DFT results

Q: What does r2SCAN+U give for K₃Ti₂F₉ [C2, monoclinic] (remark: the magnetic order is undecided)?
A: The maximum atomic magnetic moment μ_max is 0.69 Bohr magnetons, the magnetic polarization J is 0.11 T and the energy gain of the FM state over the most stable alternative spin configuration is 0.0 meV per magnetic atom.

Q: What does r2SCAN+U give for CsMnF4 [P4/mbm] (remark: the magnetic order is undecided)?
A: The maximum atomic magnetic moment μ_max is 3.30 Bohr magnetons, the magnetic polarization J is 0.46 T and the energy gain of the FM state over the most stable alternative spin configuration is 0.0 meV per magnetic atom.
As measured, CsMnF4 (phase not stated) has an ordered moment of 4.04 μB (for Mn, 2.2 K, neutron powder diffraction).

Task: estimate the DFT-r2SCAN result for Na₂BaMnO₄F [I4/mcm, tetragonal].
Answer: maximum atomic magnetic moment μ_max 1.42 Bohr magnetons, magnetic polarization J 0.00 T and energy gain of the FM state over the most stable alternative spin configuration -2 meV per magnetic atom

Task: estimate the DFT-PBE result for Fe₂WO₆ [I4₁/amd, tetragonal].
Answer: maximum atomic magnetic moment μ_max 3.16 Bohr magnetons, magnetic polarization J 0.00 T, magnitude of the spin polarization at the Fermi level 0.0 % and energy gain of the FM state over the most stable alternative spin configuration 0.0 meV per magnetic atom